DFT results

strontium tellurate (space group Pbcn, #60) | DD-RSH-CAM with spin-orbit coupling | calculated smallest vertical gap relative to the band gap Eg, both from DD-RSH-CAM 0.01 eV
ilmenite-type NiMnO3 (space group R-3, #148) | r2SCAN | D_calc 5.77 g/cm3 | E_compound − E_competing phases -54 meV atom⁻¹ | E_coh 5.03 eV/atom